{"compound": "strontium rhodium silicide (SrRhSi2)", "space_group": "#11", "system": "(1 0 0) facet", "method": "DFT-r2SCAN", "electron work function [eV]": 2.3}
{"compound": "titanium tungsten carbide (Ti2W2C3)", "space_group": "#12", "system": "(3 1 -1) facet", "method": "DFT-r2SCAN", "electron work function [eV]": 3.9}
{"compound": "HfRhSn", "space_group": "P-62m", "system": "(30-32) surface", "method": "DFT-r2SCAN", "electron work function [eV]": 4.2}
{"compound": "barium nickel phosphide (BaNi2P2)", "space_group": "#139", "system": "(0 0 1) facet, without spin polarization", "method": "DFT-r2SCAN", "electron work function [eV]": 1.5}
{"compound": "antiperovskite Ca3AuN", "system": "(1 1 0) facet", "method": "r2SCAN+rVV10", "electron work function [eV]": 2.8}
{"compound": "intermetallic RhIr4", "space_group": "#87", "system": "(1 2 1) facet", "method": "DFT-r2SCAN", "electron work function [eV]": 5.5}
{"compound": "scandium molybdenum silicide (ScMoSi)", "space_group": "#189", "system": "(10-12) facet", "method": "DFT-r2SCAN", "electron work function [eV]": 3.5}
{"compound": "intermetallic YScAl", "space_group": "#63", "system": "(0 3 1) facet", "method": "DFT-r2SCAN", "electron work function [eV]": 3.1}
{"compound": "lanthanum palladium phosphide (LaPd5P2)", "space_group": "#71", "system": "(1 0 0) facet", "method": "DFT-r2SCAN", "electron work function [eV]": 4.2}
{"compound": "lanthanum gold germanide (LaAu4Ge2)", "space_group": "#65", "system": "(1 3 1) facet", "method": "DFT-r2SCAN", "electron work function [eV]": 4.4}
{"compound": "α-aluminum", "system": "(3 1 1) facet", "method": "r2SCAN+rVV10", "electron work function [eV]": 4.3, "experiment": "Al (Fm-3m): work function 4.2 eV (approximate)"}
{"compound": "gold germanide (Au2Ge)", "space_group": "#60", "system": "(0 0 1) facet", "method": "DFT-r2SCAN", "electron work function [eV]": 4.7}
{"compound": "calcium gold arsenide (Ca2Au3As)", "space_group": "#69", "system": "(1 0 2) facet", "method": "DFT-r2SCAN", "electron work function [eV]": 3.8}
{"compound": "Nb3 S2 Te4", "space_group": "#12", "system": "(2 0 -1) facet", "method": "r2SCAN+rVV10", "electron work function [eV]": 5.2}
{"compound": "intermetallic VW", "space_group": "#65", "system": "(1 0 1) facet", "method": "DFT-r2SCAN", "electron work function [eV]": 4.2}
{"compound": "intermetallic Mg16CdAl12", "space_group": "#217", "system": "(1 0 0) facet", "method": "DFT-r2SCAN", "electron work function [eV]": 4.0}
{"compound": "HfTe3", "space_group": "P21/m", "system": "(001) surface", "method": "vdW-DF-cx", "electron work function [eV]": 5.0}
{"compound": "intermetallic Ni3Pt", "space_group": "#47", "system": "(0 2 1) facet", "method": "DFT-r2SCAN", "electron work function [eV]": 4.9}
{"compound": "Ge4 Se1 Th5", "space_group": "#71", "system": "(0 1 1) facet", "method": "r2SCAN+rVV10", "electron work function [eV]": 3.4}
{"compound": "intermetallic BaPt5", "space_group": "#191", "system": "(21-30) facet", "method": "DFT-r2SCAN", "electron work function [eV]": 3.8}
{"compound": "hafnium nickel antimonide (Hf5NiSb3)", "space_group": "#193", "system": "(10-10) facet, without spin polarization", "method": "r2SCAN+rVV10", "electron work function [eV]": 4.2}
{"compound": "zirconium nitride (Zr4N)", "space_group": "#64", "system": "(0 1 0) facet", "method": "DFT-r2SCAN", "electron work function [eV]": 3.4}
{"compound": "ZrGe2 (zirconium digermanide)", "space_group": "#63", "system": "(0 2 1) facet", "method": "DFT-r2SCAN", "electron work function [eV]": 4.7}
{"compound": "C3 O2 Y8", "space_group": "#12", "system": "(3 1 0) facet", "method": "DFT-r2SCAN", "electron work function [eV]": 2.7}